[r2SCAN meta-GGA] HfO2 in the orthorhombic Pbcn structure with 6.25% Y and 6.25% Nb substitution on the cation sublattice, clamped to the polar phase's (001) plane at 0% biaxial strain, in its own lowest orientation, one quasi-random Hf28Y2Nb2O64 cell (remark: not checked against measurements): relative energy (polar Pca2_1 film = 0) = 37.3 meV per formula unit
[rev-vdW-DF2] low-cristobalite SiO2(101) (single-silanol coverage: 4.9 nm⁻²), band of the rock of CH3 bonded to Si (the highest in wavenumber of 3 such; 3 modes per cell) at the reacting site before the step O-SiMe3* + SiCl4 → O-SiCl3* + SiMe3Cl (earlier: SiMe3(NMe2) binds at O-H and loses NMe2 as HNMe2), 1.6 nm² cell (remark: not checked against measurements): infrared band strength per cell for out-of-plane polarisation = 24 km/mol
[DD-PBE0 on HSE06 geometries] aluminum nitride, C–C complex (C_N–C_N), charge +1, spin 1/2, about Cs symmetry, nucleus: N with 4 Al at 1.88 to 1.90 Å, 3.23 Å from the atom with the most spin, mean of 2 alike (remark: this charge is never the stable one): ¹⁴N Fermi contact hyperfine constant = 3.90 MHz, dipolar hyperfine coupling T of ¹⁴N (A∥ = A_iso + 2T) = 1.15 MHz, e²Qq/h (¹⁴N) = -0.33 MHz, Voronoi spin population of the atom = 0.021 electrons
[transition-state theory on r2SCAN+rVV10] hydroxylated monoclinic HfO2(-111), with 2.3 terminal OH and 2.3 bridging OH per nm², reaction Ni(CO)4 → Ni(CO)3* + CO (neutral ligand's displacement), 1.31 nm² cell (remark: not checked against measurements): log10 of the reaction rate per free site in s⁻¹ from the gas at 1 Torr and 100 °C = -3.5, log10 of the reaction rate per free site in s⁻¹ from the gas at 1 Torr and 200 °C = -2.5, log10 of the reaction rate per free site in s⁻¹ from the gas at 1 Torr and 300 °C = -1.9, log10 of the reaction rate per free site in s⁻¹ from the gas at 1 Torr and 400 °C = -1.4, log10(k/s⁻¹) from the adsorbed state at 100 °C = -1.5, log10(k/s⁻¹) from the adsorbed state at 200 °C = 1.6
[rev-vdW-DF2] the reaction HCOO* → CO2* + H* on Pt(111) (remark: this method missed its lab check): barrier height from the adsorbed reactant to the transition state = 1.06 eV
[transition-state theory with Eckart tunneling on r2SCAN-D4//ωB97X-D3(BJ)] ligand swap between SiH[N(CH3)2]3 and Zn(C2H5)2 in the gas phase, forming Si(CH2CH3)[N(CH3)2]3 + ZnH(C2H5) (remark: not checked against measurements): log10 k at 100 °C (high-pressure limit, k in cm³ molecule⁻¹ s⁻¹) = -30.4, log10 k at 200 °C (high-pressure limit, k in cm³ molecule⁻¹ s⁻¹) = -27.6, log10 k at 300 °C (high-pressure limit, k in cm³ molecule⁻¹ s⁻¹) = -25.7, log10 k at 400 °C (high-pressure limit, k in cm³ molecule⁻¹ s⁻¹) = -24.4
[RPBE//rev-vdW-DF2] *H2O → *OH + *H on CH2CHCH2*-precovered Ir(211), 1.8 CH2CHCH2* nm⁻², 1.09 nm² cell: barrier height from the adsorbed reactant to the transition state = 0.45 eV, E_a,rev (from separately adsorbed products) = 1.14 eV, change in apparent activation energy relative to the clean surface, both measured from the gas phase = 0.05 eV
[r2SCAN on r2SCAN+rVV10 geometries] bare InP (110) substrate, reacted ClF3 (split into Cl (on In and P), 2 × F (on In) and F (on P)), coverage 0.68 per nm² (remark: other products may be lower): change in the vacuum energy level from the adsorbate-free to the adsorbate-covered surface = 0.03 eV
[r2SCAN+rVV10] zinc-blende ZnS(110) at full H2S coverage (one per top Zn), one third dissociatively adsorbed as SH and H, reaction S-H* + InMe3 → S-InMe2* + CH4 (first ligand exchange), 1.22 nm² cell: In-S bond length of the newly formed bond in the product = 2.62 angstrom
[TASK] C_O-F complex near the a-Al2O3/a-InGaZnO4 interface, 1.2 Å into the amorphous InGaZnO4 from interface 1 (remark: one site in one model; the glass itself may hold the carrier; a nearby site is lower; a lower state of another sort isn't counted; includes a wider rearrangement of the stack; its depth differs with its charge; the same calculation in HSE06 missed its lab check): +3/-1 trap level above the valence band edge of amorphous InGaZnO4 = 2.37 eV
[ωB97M(2) with measured sublimation enthalpies and rev-vdW-DF2's formation energy of the solid] reaction Sc(Me-amd)3(g) + 13/2 SiCl4(g) → ScSi(s) + 11/2 SiCl2(g) + 3 C2H2(g) + 6 HCN(g) + 15 HCl(g), Me-amd: N,N'-dimethylacetamidinate (remark: the same calculation in ωB97M-V missed its lab check): 298 K reaction enthalpy = 37.72 eV
[transition-state theory on ωB97M-V//r2SCAN+rVV10] hydroxylated rutile SnO2(110) with 4.7 terminal and 4.7 bridging OH groups per nm², reaction O-H* + Si2Cl6 → O-Si(SiCl3)Cl2* + HCl (first ligand exchange; SiCl3 = trichlorosilyl), 1.29 nm² cell (remark: r2SCAN+rVV10 missed its lab check on barriers; a barrierless path may exist; sensitive to the slab's thickness): log10(k/s⁻¹) from the adsorbed state at 300 °C = 8.9, log10(k/s⁻¹) from the adsorbed state at 400 °C = 9.3
[rev-vdW-DF2] AlH2(acac) on Al/Ru-terminated RuAl(110), acac: acetylacetonate: adsorption zero-point energy difference, adsorbed minus free state = 0.01 eV, net atoms-in-molecules (AIM) charge of the adsorbate = 0.56 e, ΔΦ (after minus before adsorption) at one adsorbate per 1.01 nm² = -1.41 eV, highest harmonic wavenumber of the adsorbate = 3120 cm^-1
[r2SCAN meta-GGA] wurtzite BeO (P63mc), Hf migration by the interstitial mechanism, path: the lowest for long-range travel within one plane, charge +2 (remark: not checked against measurements): activation energy for migration = 2.24 eV
[RPBE on rescaled r2SCAN geometries] AuAl2 (Fm-3m), free-standing 1.1 nm thick (100) film, 7 atomic layers, both faces Al-terminated, 300 K, current along [011] (remark: not checked against measurements): width-normalized ballistic conductance at ΔE_F = -0.2 eV = 11.5 G₀/nm, width-normalized ballistic conductance at ΔE_F = -0.1 eV = 11.1 G₀/nm, width-normalized ballistic conductance at ΔE_F = +0.1 eV = 10.5 G₀/nm, width-normalized ballistic conductance at ΔE_F = +0.2 eV = 10.3 G₀/nm
[r2SCAN+rVV10] polar orthorhombic (Pca21) ZrO2 with Sn on 6.25% of the cation sites, (111) film at +2% biaxial strain, one quasi-random Zr30Sn2O64 cell, uniform polarization reversal through the tetragonal structure (remark: not checked against measurements): energy barrier to polarisation reversal, ΔE_b = 32.0 meV per formula unit, ΔE between final and initial polarization states, E_final − E_initial, with dopants kept on their original sites = 6.7 meV per formula unit, switched charge density along c divided by two (P_s) = 44.1 μC cm⁻², spontaneous polarisation normal to the film surface, P_s,⊥ = 25.2 μC cm⁻²